HSE06 run on BaCa₂CdCl₈ (space group P2/m) finished: calculated energy gap = 5.54 eV
r2SCAN run on Mg8IrGe2 (space group C2/m) finished: imaginary part of the interband dielectric function at 3 eV = 19, imaginary part of the interband dielectric function at 5 eV = 4.8
r²SCAN shifted to the HSE06 gap run on IrRbS₂ (space group R3m) finished: zero-frequency electronic refractive index = 2.71, clamped-ion dielectric permittivity ε(∞) = 7.36, n(589 nm) = 2.98, static electronic birefringence = 0.482, birefringence value (Δn) at λ = 589 nm = 0.641, direct absorption edge (α = 1 μm⁻¹) = 2.47 eV
r2SCAN run on AlCr₄S₈ (space group F-43m) finished: electronic DOS at the Fermi energy = 0.70 per eV per atom
r2SCAN run on Ti4CoAu (space group P4/mmm) finished: μ_0M_s = 0.060 T, spin polarization at the Fermi level = 4 %
r2SCAN run on LiBaNpF8 (space group I-4) finished: d_NN(Li–F) = 1.90 angstrom, d_NN(Np–F) = 2.18 angstrom, d_NN(Ba–F) = 2.58 angstrom
r²SCAN+rVV10 run on Li₄MnSe₇Sn₂ (space group Cc) finished: Mn 3d PDOS per atom integrated over occupied states = 5.3, barycentre of the filled part of the Mn 3d band referenced to the valence band edge E_v = -2.35 eV, Sn 5s PDOS per atom integrated over occupied states = 1.2, barycentre of the filled part of the Sn 5s band referenced to the valence band edge E_v = -7.72 eV, Sn 5p PDOS per atom integrated over occupied states = 2.0, Se 4p PDOS per atom integrated over occupied states = 4.9
r²SCAN+rVV10 run on Ba₆Br₃IrP₂ (space group C2/m), 193Ir nuclear gamma resonance (NGR) spectrum finished: Ir isomer shift δ (vs. Ir metal) = 3.32 mm/s
r²SCAN+rVV10 run on I₇RbSn₂Tl₂ (space group Imm2) finished: Rb 4p PDOS per atom integrated over occupied states = 6.0, barycentre of the filled part of the Rb 4p band referenced to the valence band edge E_v = -11.22 eV, Tl 6s PDOS per atom integrated over occupied states = 1.9, barycentre of the filled part of the Tl 6s band referenced to the valence band edge E_v = -4.86 eV, Tl 6p PDOS per atom integrated over occupied states = 1.0, Sn 5s PDOS per atom integrated over occupied states = 1.9
r2SCAN run on Cr₃V₄W (space group Pmmm) finished: formation energy from the elements = 0.03 eV per atom
r2SCAN run on Bi₆MgO₁₆S₂ (space group C2) finished: effective mass of electrons at an angle of 5° to the normal of the ab plane = 0.46 m_0, conduction-band effective mass along b = 0.49 m_0, effective electron mass at 5° to the a direction = 2.5 m_0
r2SCAN run on AuBa₂Ga₄In₃ (space group P-4m2) finished: optical reflectivity R at 450 nm = 56 %, optical reflectivity R at 550 nm = 59 %, optical reflectivity R at 633 nm = 59 %, optical reflectivity R at 650 nm = 59 %